film of Sr3Ni on a-SiO2; r2SCAN with HSE06 band edges (remark: a learned potential made the glass; doubtful); p-type Schottky barrier height 6.383 eV
Sb2Se3(101)/Bi2O2Se(103) heterostructure; r2SCAN+rVV10 with HSE06 band edges; VBM of the film relative to the substrate 0.21 eV
Zr2InN(0001) with a LaGa2(10-11) overlayer; r2SCAN+rVV10; work of interfacial separation 2.91 J m-2; minimum distance across the interface d_min 2.80 Å; contact potential difference Φ(film) − Φ(substrate) -0.85 eV
a-Nd0.8Ti0.2O1.6/Si gate stack; dielectric-dependent PBE0 (remark: a learned potential made the glass; this method failed its lab check; 4f levels left out); theoretical band gap of the dielectric 5.161 eV
TaNi3(100) with a Ni2Si(101) overlayer; r2SCAN+rVV10; work of interfacial separation 4.48 J m-2; minimum distance across the interface d_min 2.19 Å; contact potential difference Φ(film) − Φ(substrate) 0.07 eV
InAs1−xSbx (x = 0.1875)/InAs heterojunction on a (001) AlP0.125Sb0.875 substrate; HSE06+SOC; CBM of the second layer relative to the first layer -0.051 eV; VBM of the first layer relative to the second layer 0.243 eV; theoretical bandgap of the first layer 0.113 eV; theoretical bandgap of the second layer 0.304 eV
Tl(0001) on Hf-ended HfB2(0001) (aluminium diboride structure); r2SCAN+rVV10; work of separation (WoS) 2.26 J m-2; work of adhesion Wad (at most 2γ_metal) 0.94 J m-2; contact angle θ 0 deg; interfacial distance 2.57 Å
P41212 Ti5Si4(001) on Pmn21 AgCd2GaS4(100); r2SCAN+rVV10 (remark: this method failed a lab check: work of separation); work of interfacial separation 2.03 J m-2
Hf5Ge3 contact to InGaP2(110); r2SCAN; interfacial energy 0.10 J m-2
Sn(100)–Li2O(110) interface; r2SCAN+rVV10 (remark: this method failed a lab check: a work of adhesion's change between two substrates); work of separation (WoS) 0.61 J m-2; work of adhesion Wad (at most 2γ_metal) 0.61 J m-2; contact angle θ 88 deg
crystalline CrIr on amorphous Al2O3; r2SCAN (remark: a learned potential made the glass); vacuum work function of the separated metal slab 4.961 eV; work of separation with slabs frozen at the interface geometry 2.236 J m-2
LaPd5 contact to GaN(10-10); r2SCAN with HSE06 band edges (remark: this method failed its lab check); n-type Schottky barrier height 1.31 eV; p-type Schottky barrier height 1.85 eV
Pnma LaYO3(100) on P63/mmc WSe2(0001); r2SCAN+rVV10 with HSE06 band edges; VBM of the film relative to the substrate -1.55 eV; CBM of the film relative to the substrate 3.39 eV
iridium substitution for nickel at the NiSi2(001)/Si(001) interface, 1.69×10¹⁴ per cm²; r2SCAN (remark: an idealized interface; this method failed its lab check); energy on the substitutional site in the interior of Si relative to the main interface site 2.10 eV; energy of the Ni-site substitutional defect in the first atomic layer on the NiSi2 side, relative to the primary interface site 0.31 eV; E_rel (replacing Ni, NiSi2 atomic layer 3, ref. main interface site) 0.00 eV; site energy when replacing nickel in the interior of NiSi2, with the main interface site taken as zero -0.15 eV
interstitial hydrogen segregated at the NiSi(001)/Si(001) interface, 0.56×10¹⁴ per cm²; r2SCAN (remark: an idealized interface; this method failed its lab check); ΔφBn, doped minus clean interface -0.01 eV
IrP3(100) with a BaNb7O9(001) overlayer; r2SCAN+rVV10; minimum distance across the interface d_min 2.49 Å; interface dipole Δ -2.65 eV
film of Ta3Si on a-Al2O3; r2SCAN with HSE06 band edges (remark: a learned potential made the glass; doubtful); p-type Schottky barrier height 4.454 eV
ScTi on amorphous HfO2; r2SCAN with HSE06 band edges (remark: a learned potential made the glass; doubtful); p-type Schottky barrier height 4.52 eV
ErAs contact to GaAs(100); r2SCAN; interfacial energy 0.88 J m-2
film of crystalline ReTa on a-Al2O3, with 4.5 interfacial O atoms per nm²; r2SCAN (remark: a learned potential made the glass); vacuum work function of the separated metal slab 5.131 eV; work of separation with slabs frozen at the interface geometry 2.482 J m-2
CuZn(110) on Nb2O5(100) (B-type pentoxide structure); r2SCAN+rVV10 with HSE06 band edges; n-type Schottky barrier height 0.37 eV
Pt(111)–Ti-terminated Ti2SC(0001) interface; r2SCAN+rVV10; interfacial distance 2.19 Å
InP/ZnxCd1−xS (x = 0.1875) heterojunction on a (110) InP substrate; HSE06+SOC (remark: this method failed a lab check: barrier for electrons); CBM of the second layer relative to the first layer -0.170 eV
Zn in place of Ga at the interface of NiAl(001) on GaAs(001), 0.78×10¹⁴ per cm²; r2SCAN (remark: a nearly equal site gives another shift; the reference site may not be converged; an idealized interface; this method failed its lab check on Si and Ge); segregation energy from bulk GaAs -0.45 eV
Pt3Sn(111)/1L-PdS2 junction; r2SCAN+rVV10; unrelaxed interfacial cleavage energy 1.029 J m-2; interlayer distance 2.459 Å; work function Φ of the contact 5.120 eV; change in E_vac after adding the 2D layer -0.412 eV
P-3m1 NiTe2(0001) on P212121 GeF2(101); r2SCAN+rVV10 with HSE06 band edges (remark: this method failed a lab check: a barrier's change between two metals on one substrate); n-type Schottky barrier height 2.64 eV; p-type Schottky barrier height 2.50 eV
MgPd(110) on ZnSe(110); r2SCAN+rVV10 with HSE06 band edges (remark: this method failed a lab check: a barrier's change between two metals on one substrate); n-type Schottky barrier height 0.60 eV; p-type Schottky barrier height 1.75 eV
P-1 HfZrO4(110) [baddeleyite (110)] on Pnma GaO2H(100); r2SCAN+rVV10; work of interfacial separation 1.23 J m-2; minimum distance across the interface d_min 0.98 Å; interface dipole Δ -0.87 eV
Fm-3m TaN(100) on P4/nmm BiOI(001); r2SCAN+rVV10 (remark: this method failed a lab check: work of separation); work of interfacial separation 0.69 J m-2
V(110)–Hf-terminated SrHfO3(010) interface; r2SCAN+rVV10 (remark: this method failed a lab check: a work of adhesion's change between two substrates); work of separation (WoS) 2.04 J m-2; work of adhesion Wad (at most 2γ_metal) 2.04 J m-2; contact angle θ 108 deg
PtGe on BeTe(001); r2SCAN with HSE06 band edges (remark: this method failed a lab check: a barrier's change between two contacts on one III–V crystal; this method failed a lab check: a barrier's change between two nitrides or other such compounds on Si or Ge); n-type Schottky barrier height 1.75 eV; p-type Schottky barrier height 0.66 eV
P21/c MoO2(100) on Fm-3m Ba2MgWO6(111); r2SCAN+rVV10; minimum distance across the interface d_min 2.03 Å; interface dipole Δ 1.70 eV